DFT results

With DFT-r2SCAN, we obtain for Ir6Zn5Si (Immm, No. 71) a permittivity at 633 nm (ε1) of 1.8 and a permittivity at 633 nm (ε2) of 11.

With DFT-r2SCAN, we obtain for FeNi3 (Pmmm, No. 47) a permittivity at 633 nm (ε1) of -7.8 and a permittivity at 633 nm (ε2) of 29.

With DFT-r2SCAN, we obtain for Co2Ni2Rh (C2/m) a permittivity at 633 nm (ε1) of -12 and a permittivity at 633 nm (ε2) of 26.

With r2SCAN+rVV10, we obtain for NbTe3 (Cmcm, No. 63) a permittivity at 633 nm (ε1) of 9.2 and a permittivity at 633 nm (ε2) of 11.

With DFT-r2SCAN, we obtain for Ir5Zn2GeB2 (P4/mbm, No. 127) a permittivity at 633 nm (ε1) of 9.0 and a permittivity at 633 nm (ε2) of 19.

With DFT-r2SCAN, we obtain for Y2ScRhGa3Ge2 (Amm2, No. 38) a permittivity at 633 nm (ε1) of 8.9 and a permittivity at 633 nm (ε2) of 21.

With DFT-r2SCAN, we obtain for Sc6ZnSb2 (P-62m, No. 189) a permittivity at 633 nm (ε1) of 0.74 and a permittivity at 633 nm (ε2) of 13.

Calculations on Ca2Ag3AuGa4 (P-4m2, No. 115) with DFT-r2SCAN yield a permittivity at 633 nm (ε1) of -16 and a permittivity at 633 nm (ε2) of 12.

Calculations on Sc4CuAl3 (P4/mmm, No. 123) with DFT-r2SCAN yield a permittivity at 633 nm (ε1) of 0.04 and a permittivity at 633 nm (ε2) of 23.

With DFT-r2SCAN, we obtain for YPd3As2 (P-3m1, No. 164) a permittivity at 633 nm (ε1) of -0.83 and a permittivity at 633 nm (ε2) of 7.6.

With DFT-r2SCAN, we obtain for MgAg2Ga4 (Imm2, No. 44) a permittivity at 633 nm (ε1) of -23 and a permittivity at 633 nm (ε2) of 17.

With DFT-r2SCAN, we obtain for CaLa2PdPt2Sn3 (Amm2) a permittivity at 633 nm (ε1) of -3.4 and a permittivity at 633 nm (ε2) of 19.

With DFT-r2SCAN, we obtain for C14 HfAl2 (P63/mmc, No. 194) a permittivity at 633 nm (ε1) of 5.1 and a permittivity at 633 nm (ε2) of 26.

With DFT-r2SCAN, we obtain for CuAu4Zn2Ge (R-3m, No. 166) a permittivity at 633 nm (ε1) of -19 and a permittivity at 633 nm (ε2) of 24.

With DFT-r2SCAN, we obtain for La2Ni3RuGe4 (P-4m2) a permittivity at 633 nm (ε1) of 0.54 and a permittivity at 633 nm (ε2) of 19.

Calculations on PdTi3Se6 (R-3, No. 148) with DFT-r2SCAN yield a permittivity at 633 nm (ε1) of 2.3 and a permittivity at 633 nm (ε2) of 13.